Calculated properties

According to LDA+U, scheelite CaWO4 has a calculated smallest valence-to-conduction band gap at the same k-point of 4.147 eV.
According to r2SCAN, 2H-YCuO2 (+3.6% [11-20]/[1-100] shear strain) has a low-frequency dielectric constant of 10.
At the mBEEF level, BaSe3 (C2/m, #12) shows a heat of formation of -1.1 eV atom⁻¹.
According to HSE06, LiTaPtHg (F-43m, #216) has a calculated E_gap of 1.3 eV.